Compound & Symmetry & System & Method & Substitutional energy [eV] \\
\hline
hexagonal K1 Mo3 Se3 & P6_3/m, no. 176 & sulfur atom occupying a selenium lattice site (S_Se), 1-in-12 replacement & r2SCAN+D3(BJ)-ATM & -0.3 \\